Computed values

Crystal	Symmetry	Case	Functional	Remark	Result
a-InGaZnO$_{4}$ cooled at a rate of 270 × 10¹² K/s	-	O atom (bonded to 1 In, 1 Ga and 1 Zn; 3.29 Å from the defect) at interstitial H (charge +1; as a hydroxyl; nearest metals Ga at 2.5 Å, Ga at 2.6 Å, Ga at 2.7 Å, In at 2.8 Å and Zn at 2.8 Å)	r2SCAN meta-GGA	not checked against measurements; a learned potential made the glass; without the cell's charged background, about 0.2 eV higher per unit of positive charge; with the core hole its sign may differ	initial-state O 1s core-level binding energy shift relative to the O average in the defect-free film -0.16 eV; O 1s binding energy shift without final-state effects, relative to the same atom in the absence of the defect 0.04 eV
MgO	Fm-3m	B on Mg's site, in its lowest form at each charge	HSE06 hybrid DFT	the supercell may bias an open shell's anisotropy; not checked against measurements	formation energy relative to the unstrained crystal at -1.5% hydrostatic volume strain, defect charge 0 38 meV; formation energy relative to the unstrained crystal at +1.5% hydrostatic volume strain, defect charge 0 -43 meV; strain-induced change in formation energy of the defect in charge state 0, most favourable orientation, (001) biaxial strain of -2% 43 meV; strain-induced change in formation energy of the defect in charge state 0, most favourable orientation, (001) biaxial strain of +2% -107 meV; strain-induced shift in formation energy for the lowest-energy defect orientation, uniaxial stress along [110], -1% strain, q = 0 -18 meV; strain-induced shift in formation energy for the lowest-energy defect orientation, uniaxial stress along [110], +1% strain, q = 0 -52 meV
wurtzite Al$_{0.67}$Sc$_{0.33}$N(0001) film sandwiched between Co-terminated CoAl(001) electrodes under short-circuit conditions	-	single-domain ordered alloy film of 8 cation planes, less abundant cation in zigzag chains, atomically sharp contacts to CsCl-type CoAl strained to the film	r2SCAN+rVV10	not checked against measurements; sensitive to spin	displacement field D in the middle of the film 94.5 μC/cm²
Sn-alloyed polar Pca2₁ HfO$_{2}$ with Sn on 6.25% of cation sites	-	Hf$_{30}$Sn$_{2}$O$_{64}$ SQS (one configuration), (111) film, in-plane strain +2% biaxial, single domain, long axis labelled 1, polarization axis labelled 3 with its sense taken from the fluorite parent	r2SCAN+rVV10	not checked against measurements	e33 piezoelectric coefficient -1.96 C/m2; e31 piezoelectric coefficient -3.41 C/m2; e32 piezoelectric coefficient -2.01 C/m2; e15 piezoelectric coefficient -0.56 C/m2; e24 piezoelectric coefficient 0.49 C/m2
gaseous AlMe(hfac)	-	name: (hexafluoroacetylacetonato)(methyl)aluminium	binary-encounter-Bethe (BEB) theory on Hartree-Fock orbitals with an ωB97M-V threshold	not checked against measurements	k$_{ion}$ (Maxwellian electrons, k$_{BT}$ = 2 eV) 3.3e-16 m³/s; k$_{ion}$ (Maxwellian electrons, k$_{BT}$ = 3 eV) 2.2e-15 m³/s; k$_{ion}$ (Maxwellian electrons, k$_{BT}$ = 5 eV) 1.5e-14 m³/s; k$_{ion}$ (Maxwellian electrons, k$_{BT}$ = 10 eV) 9.5e-14 m³/s
α-quartz SiO$_{2}$	No. 154	Zr$_{\mathrm{Si}}$–V$_{\mathrm{O}}$ pair, charge +2, atom: O with 3 Si at 1.77 to 1.84 Å, 1.8 Å from the defect	PBEsol ΔSCF on r2SCAN geometries	such values missed their lab check; an unsure alignment	binding-energy shift of the O 1s photoemission peak from its position in the defect-free material 3.32 eV
Ni$_{2}$ZrSi$_{2}$	No. 139	cell and coordinates from the r²SCAN meta-GGA	GGA-PBEsol	-	Sharvin conductance per unit area through the (001) plane 0.905 ×10¹⁵ S/m²; Sharvin conductance per unit area through the (100) plane 0.706 ×10¹⁵ S/m²; Sharvin conductance per unit area through the (110) plane 0.680 ×10¹⁵ S/m²; Sharvin conductance per unit area through the (101) plane 0.753 ×10¹⁵ S/m²; Sharvin conductance per unit area through the (111) plane 0.690 ×10¹⁵ S/m²
amorphous InGaZnO_x (In/Ga/Zn molar ratio 1/2/1)	-	O atom (bonded to 2 In and 1 Ga; 3.38 Å from the defect) at interstitial H (charge -1; as H on metal; nearest metals In at 1.8 Å, In at 2.6 Å, In at 3.2 Å, In at 3.4 Å and Ga at 3.4 Å)	r2SCAN meta-GGA	such values missed their lab check; a learned potential made the glass; usually not the lowest form at this charge	oxygen-17 quadrupolar coupling C_Q 5.18 MHz; EFG tensor asymmetry 0.65
dangling bond on an N atom bonded to two Si, near the Si$_{3}$N$_{4}$–Si(111) interface	-	distance from interface 1 into the amorphous Si$_{3}$N$_{4}$: 0.8 Å	HSE06 hybrid DFT	one site in one model	spin-only total magnetic moment of the supercell, charge state 0 1 μB; nearest-neighbor distance of the N atom, to Si, charge state 0 1.664 Å; partial charge of the nitrogen atom from intrinsic atomic orbitals, charge state 0 -1.03 e; highest Hirshfeld atomic spin density, on N, q = 0 0.28 μB
bare (10$\bar{1}$0) face of AlN	-	surface Al atom (bonded to 3 N, and to F of the adsorbate; 0.1 Å above the adsorbate-free surface's top heavy atom) beside reacted CF2 (split into CF (on Al and N) and F (on Al)), areal coverage of 1.08 per square nanometer	r2SCAN ΔSCF on r2SCAN+rVV10 geometries	its lab check passed, but had no case like this; other products may be lower	Al 2p3/2 core-level shift with respect to the substrate line 0.87 eV; Al 2p3/2 CLS in the initial-state approximation, relative to the substrate peak 0.38 eV; final-state contribution to the Al 2p3/2 core-level shift relative to the substrate peak 0.49 eV
transition state for the gas-phase ligand-exchange reaction Ta(CH$_{3}$)$_{3}$Cl$_{2}$ + SiH$_{2}$Cl$_{2}$ → Ta(CH$_{3}$)$_{2}$Cl$_{3}$ + SiH$_{2}$ClCH$_{3}$	-	reaction path with 2S+1 = 1	ωB97X-D3(BJ)	-	Si-C distance (forming bond) 2.45 Å; Mayer's bond order for the nascent silicon-carbon bond 0.36
β-Si3N4	P63/m	O on N's site next to a vacancy of N, charge +1, spin 1/2, on the N site with 3 Si at a mean 1.73 Å and the N site with 3 Si at a mean 1.74 Å, about Cs symmetry, nucleus: N with 3 Si at 1.75 to 1.77 Å, 3.89 Å from the atom with the most spin	HSE06 hybrid DFT	this charge is never the stable one	smallest-magnitude principal value of the ¹⁴N hyperfine tensor 2.42 MHz; ¹⁴N principal hyperfine coupling constant (middle by magnitude) 2.43 MHz; largest-magnitude principal value of the ¹⁴N hyperfine tensor 3.34 MHz; core-polarization contribution to the ¹⁴N isotropic hyperfine coupling constant -0.08 MHz